{"compound": "Al2Mn2Ge", "space_group": "P-3m1, No. 164", "method": "r²SCAN", "density of states within about 0.2 eV of the Fermi level [states/eV per atom]": 0.542, "spin polarisation near the Fermi level [%]": -61.84, "largest spin moment on one atom [μB]": 2.773}
{"compound": "PtMo2Nb", "space_group": "P4/mmm, No. 123", "method": "LAK", "density of states within about 0.2 eV of the Fermi level [states/eV per atom]": 0.952, "mean Fermi velocity [10⁵ m/s]": 4.955}
{"compound": "CuRh2Mo", "space_group": "I4/mmm, No. 139", "method": "DFT-LDA", "density of states within about 0.2 eV of the Fermi level [states/eV per atom]": 0.566, "mean Fermi velocity [10⁵ m/s]": 4.917}
{"compound": "Al3InN3P", "space_group": "Amm2, No. 38", "method": "HISS", "density of states within about 0.2 eV of the Fermi level [states/eV per atom]": 0.014}
{"compound": "NiRhCoAl", "space_group": "Pmmm, No. 47", "method": "PBEsol+SOC", "density of states within about 0.2 eV of the Fermi level [states/eV per atom]": 1.315, "largest spin moment on one atom [μB]": 1.386, "largest orbital moment on one atom, in size [μB]": 0.090}
{"compound": "TiAs", "space_group": "P-6m2, No. 187", "system": "-2% isotropic strain within the (0001) plane", "method": "DFT-LDA", "density of states within about 0.2 eV of the Fermi level [states/eV per atom]": 1.096, "mean Fermi velocity [10⁵ m/s]": 2.332, "spin polarisation near the Fermi level [%]": -15.06, "largest spin moment on one atom [μB]": 0.557, "energy relative to the unstrained cell [meV/atom]": 7.019, "mean in-plane stress, positive in tension [GPa]": -3.137}
{"compound": "ordered Sr0.5Ca0.5CuAs", "space_group": "P-3m1, No. 164", "method": "GGA-PBEsol", "density of states within about 0.2 eV of the Fermi level [states/eV per atom]": 0.125, "shear modulus (Hill average) [GPa]": 46.59, "Young's modulus (Hill average) [GPa]": 113.8, "elastic constant C11 [GPa]": 166.3, "elastic constant C12 [GPa]": 44.09, "elastic constant C13 [GPa]": 34.91}
{"compound": "Ba2As", "space_group": "I4/mmm, No. 139", "method": "GGA-PBEsol", "density of states within about 0.2 eV of the Fermi level [states/eV per atom]": 0.619}
{"compound": "ordered Ba0.5Ca0.5ZnCd", "space_group": "P-3m1, No. 164", "method": "r2SCAN+SOC", "density of states within about 0.2 eV of the Fermi level [states/eV per atom]": 0.791}
{"compound": "Ni7Ir", "space_group": "Fm-3m, No. 225", "method": "GGA-PBEsol", "density of states within about 0.2 eV of the Fermi level [states/eV per atom]": 1.776, "spin polarisation near the Fermi level [%]": -49.08, "shear modulus (Hill average) [GPa]": 113.6, "Young's modulus (Hill average) [GPa]": 295.0, "elastic constant C11 [GPa]": 339.6, "elastic constant C12 [GPa]": 196.0}
{"compound": "In3NPAs", "space_group": "P3m1", "system": "at 1 GPa", "method": "HSE", "density of states within about 0.2 eV of the Fermi level [states/eV per atom]": 0.076}
{"compound": "CaLaNi2Si4", "space_group": "Amm2", "system": "at 2 GPa", "method": "GGA-PBEsol", "density of states within about 0.2 eV of the Fermi level [states/eV per atom]": 0.417}
{"compound": "AuNiZr2", "space_group": "P4mm, No. 99", "method": "WC", "density of states within about 0.2 eV of the Fermi level [states/eV per atom]": 0.687, "mean Fermi velocity [10⁵ m/s]": 3.687}
{"compound": "Ta3Nb3CN2", "space_group": "P3m1", "method": "BLYP", "density of states within about 0.2 eV of the Fermi level [states/eV per atom]": 0.447}
{"compound": "Rh4NbSc", "space_group": "F-43m, No. 216", "method": "r²SCAN", "density of states within about 0.2 eV of the Fermi level [states/eV per atom]": 1.192}
{"compound": "LaAu2Ge2", "space_group": "I4/mmm", "method": "GGA-PBEsol", "density of states within about 0.2 eV of the Fermi level [states/eV per atom]": 0.287, "Drude plasma energy (mean over directions) [eV]": 4.859, "Drude plasma energy (in the basal plane) [eV]": 4.631, "Drude plasma energy (along c) [eV]": 5.285, "resistivity times mean free path, ρλ (mean over directions) [10⁻¹⁶ Ω m²]": 17.31, "resistivity times mean free path, ρλ (in the basal plane) [10⁻¹⁶ Ω m²]": 19.27}
{"compound": "ordered Zr0.5Ti0.5VN", "space_group": "Pm, No. 6", "method": "WC", "density of states within about 0.2 eV of the Fermi level [states/eV per atom]": 0.557}
{"compound": "Ba2Zn", "space_group": "Amm2", "system": "on the lattice of Ba2Au", "method": "LAK", "density of states within about 0.2 eV of the Fermi level [states/eV per atom]": 0.991, "mean Fermi velocity [10⁵ m/s]": 2.658}
{"compound": "SnSi2", "space_group": "I41/amd", "system": "on the lattice of GeSi2", "method": "DFT-LDA", "density of states within about 0.2 eV of the Fermi level [states/eV per atom]": 0.052}
{"compound": "V2Ba2Se2OF2", "space_group": "I4/mmm, No. 139", "method": "BEEF-vdW", "remark": "not the ground state", "density of states within about 0.2 eV of the Fermi level [states/eV per atom]": 0.439, "spin polarisation near the Fermi level [%]": 73.10, "largest spin moment on one atom [μB]": 2.417}
{"compound": "Pt2PdFe", "space_group": "P4/mmm, No. 123", "method": "GGA-PBEsol", "density of states within about 0.2 eV of the Fermi level [states/eV per atom]": 1.071, "shear modulus (Hill average) [GPa]": 86.97, "Young's modulus (Hill average) [GPa]": 232.5, "elastic constant C11 [GPa]": 318.8, "elastic constant C12 [GPa]": 213.4, "elastic constant C13 [GPa]": 193.3}
{"compound": "Ti2ZrLuP2", "space_group": "I4mm, No. 107", "system": "+1.5% isotropic strain within the (001) plane", "method": "r2SCAN+D3(BJ)", "density of states within about 0.2 eV of the Fermi level [states/eV per atom]": 0.714, "energy relative to the unstrained cell [meV/atom]": 6.756, "mean in-plane stress, positive in tension [GPa]": 4.161}
{"compound": "Ni3PdSi2", "space_group": "P4mm, No. 99", "method": "MS2", "density of states within about 0.2 eV of the Fermi level [states/eV per atom]": 0.161}
{"compound": "Pt2ZrS2Se4", "space_group": "P3m1, No. 156", "system": "shear strain of +3% between the [11-20] and [1-100] directions", "method": "r2SCAN+D3(BJ)", "density of states within about 0.2 eV of the Fermi level [states/eV per atom]": 0.103, "energy relative to the unstrained cell [meV/atom]": 3.486, "shear stress [GPa]": 1.730}